{"compound": "α-cristobalite SiO2(101) with a single-silanol density of 4.9 nm⁻²", "system": "band of the Si-O stretch of OH bonded to Si (mixed with the bend of OH bonded to Si; motion of the slab's own bonds; 5 modes per cell) at the reacting site after the step Ta-O-H* + HfCl4 → Ta-O-HfCl3* + HCl (earlier: TaCl5 binds at O-H and loses Cl as HCl, then H2O replaces the grafted group's Cl with OH, releasing HCl (four times)), 1.6 nm² cell", "method": "DFT (PBEsol)", "remark": "not checked against measurements; the product may have lower forms", "infrared intensity (per cell, field normal to the surface) [km/mol]": 200}